We ran r2SCAN meta-GGA on K2LaO6At(110) surface [Fm-3m] (9.2 Å thick) and found that its ionization potential is 5.8 eV.
When Bi replacing Ta in Sr3Ta2O7 [I4/mmm] (site fraction 1/4) is calculated with vdW-DF (remark: doubtful: it includes the strain energy of another functional's geometry), the substitution energy is 4.6 eV.
When a neutral Zn interstitial in SrZn3Ga [I4mm] (25-atom cell) is calculated with WC, the density of states within about 0.4 eV of the Fermi level is 0.375 states/eV per atom.
We ran HSE12 on NiAg2Al5(11-20) surface [R3m] (4.3 Å thick) (remark: doubtful: the cells may differ in a second way, such as a distortion that only some of them made, so their differences needn't come from the stated change) and found that its work function is 4.4 eV.
We ran r2SCAN meta-GGA on PdPtAg2O4 [P2/m] and found that its shear modulus (Hill average) is 36.32 GPa, its Young's modulus (Hill average) is 100.2 GPa, its energy of mixing from PdAgO2 and PtAgO2 in the P2/m structure is 16.50 meV/atom, its Poisson's ratio (Hill average) is 0.380, its longitudinal speed of sound in a polycrystal is 4.562 km/s and its transverse speed of sound in a polycrystal is 2.009 km/s.
We ran r2SCAN meta-GGA on O replacing N (next to 3 Nb and 3 Ta) in TaNb2CN2 [P-6m2] (site fraction 1/16) and found that its substitution energy is -1.0 eV.
When Zn replacing Li (4-fold site) in ordered K0.4Li0.6I [C2/m] (site fraction 1/9) is calculated with r2SCAN meta-GGA, the substitution energy is 3.2 eV.
When Fe2CuAl3 [P4/mmm] is calculated with DFT-LDA, the density of states within about 0.2 eV of the Fermi level is 0.814 states/eV per atom, the spin polarisation near the Fermi level is -24.88 % and the largest spin moment on one atom is 0.204 μB.